We ran LDA on r2SCAN geometries on the intrinsic I_1 fault on the (0001) plane in hexagonal GaN in P6₃mc (free-hole density of 10×10²⁰ /cm³) (remark: not checked against measurements) and found that its planar fault energy is 19.2 mJ/m².
When MoSi2-type ZnTi₂ (structure optimized with r2SCAN) is calculated with PBEsol + Boltzmann transport with a constant mean free path (remark: not checked against measurements), the transverse orbital magnetoresistance Δρ/ρ at Bλ = 100 T nm (averaged over three axes) is 0.47 %, the transverse orbital magnetoresistance Δρ/ρ at Bλ = 1000 T nm (averaged over three axes) is 22 %, the orbital Δρ_∥/ρ_0 averaged over three axes at Bℓ = 100 T·nm is 0.22 % and the orbital Δρ_∥/ρ_0 averaged over three axes at Bℓ = 1000 T·nm is 10 %.